[DD-RSH-CAM with spin-orbit coupling] ordered In0.5Ga1.5O3 (space group #2): calculated DD-RSH-CAM E_g(min. direct) − E_g(fundamental) = 0.06 eV
[r2SCAN+rVV10] Sc6BiS4 (space group #63), (130) facet: vacuum work function = 3.15 eV
[r2SCAN+rVV10] Li2Ag2Zn (space group R-3m): V/N = 15.1 Å³/atom
[r2SCAN] CoNi2B (space group Pnma): V/N = 9.2 Å³/atom
[r2SCAN+rVV10] Zn2Y (space group #227): modulus of rigidity (G) = 47 GPa, modulus of elasticity = 117 GPa
[an optimally tuned hybrid (PBE-based, with a spin-orbit correction)] Ga2Sr3N4 (space group #52): calculated difference between the minimum direct gap and the fundamental gap with the optimally tuned hybrid functional = 0.00 eV
[r2SCAN] Mo4Gd4O11 (space group #55) (remark: the magnetic order is undecided): maximum local magnetic moment = 6.86 Bohr magnetons, spontaneous magnetization = 0.00 T, energy change from FM to the most stable non-FM ordering = -4 meV per magnetic atom
[r2SCAN+rVV10] ordered HgTe0.5S0.5 (space group #33), (010) facet (remark: perhaps lowered by a distortion): surface formation energy = 0.26 J/m²
[PBEsol] Ru2ScLu (space group #225): density = 10.43 g/cm^3, ΔE vs. competing phases = 16 meV atom⁻¹, electronic density of states at the Fermi level N(E_F) = 0.95 per eV per atom
[r2SCAN+rVV10] CdGa4As4Se (space group R3m): heat of formation = -0.47 eV/atom
[r2SCAN+U+rVV10] Pt3NiO6 (space group #65): density = 11.11 g/cm^3, ΔE vs. competing phases = -19 meV atom⁻¹
[r2SCAN+rVV10] ZnSiSb2 (space group #122): heat of formation = 0.00 eV/atom
[r2SCAN] YAuO2 (space group R-3m): density = 7.99 g/cm^3, ΔE vs. competing phases = 56 meV atom⁻¹, atomization energy per atom = 5.73 eV/atom
[HSE06] Zn2GeSe4 (space group I-42m), neutral Se vacancy: change in total cell magnetization due to one vacancy = 0.00 Bohr magnetons
[r2SCAN] Y7Sc24NbO48 (space group R-3): incompressibility = 177 GPa
[r2SCAN] La8Ge5Se (space group #82): elongation of the Wulff polyhedron = 1.03, flatness of the crystal's equilibrium form = 1, mean surface energy of the equilibrium morphology = 0.90 J/m², formation energy of a 5 nm nanoparticle = -0.915 eV/atom, sphericity of the Wulff shape = 0.97
[r2SCAN+rVV10] ZrFeF6 (space group #148): density = 3.93 g/cm^3, ΔE vs. competing phases = 43 meV atom⁻¹, atomization energy per atom = 5.43 eV/atom
[r2SCAN+rVV10] Bi7FeSb24S48 (space group P1): density = 4.96 g/cm^3, ΔE vs. competing phases = 36 meV atom⁻¹, atomization energy per atom = 3.29 eV/atom
[r2SCAN] ThGeN (space group #11): modulus of rigidity (G) = 39 GPa, modulus of elasticity = 99 GPa
[r2SCAN+U] NiCu2TeO6 (space group #24): heat of formation = -1.05 eV/atom
[HSE06] Rb2SiS3 (space group #12): calculated smallest direct gap = 4.00 eV, calculated band-gap energy (incl. SOC) = 3.93 eV, density = 2.66 g/cm^3, ΔE vs. competing phases = -39 meV atom⁻¹
[r2SCAN] MnFe4B2P (space group I4/mcm): V/N = 9.8 Å³/atom
[r2SCAN] Ga4GeSb2Te (space group #121): minimum surface energy among terminations of the (001) plane = 0.55 J/m²
[RPBE] Pt3V2 (space group #139), (001) facet: E_ad of O using RPBE = 2.09 eV